| Formula | Case | Theory | Remark | Length of the shortest nickel–aluminum bond [angstrom] | Maximum bond distance r_max(Ni–Al) [angstrom] | Minimum bond distance r_min(Ni–Ni) [angstrom] | Maximum bond distance r_max(Ni–Ni) [angstrom] | Length of the Ni-C bond to the adsorbed species [angstrom] |
|---|---|---|---|---|---|---|---|---|
| bare (110) face of NiAl | surface Ni atom (bonded to 6 Al and 4 Ni, and to C of the adsorbate; 0.1 Å below the adsorbate-free surface's top heavy atom; one of 2 alike) beside reacted hexafluorobutadiene (split into 2 × F (on Al) and C4F4 (on Al and Ni)), surface concentration Γ = 1.08 nm⁻² | r2SCAN+rVV10 | other products may be lower | 2.45 | 2.52 | 2.79 | 2.97 | 2.03 |